DFT results

Task: estimate the VASP (PBE+U) result for NiO/MgO/Au(100) under 2% tensile strain.
Answer: work function 4.31 eV, ordering energy 39.7 meV and work of separation 0.386 J/m²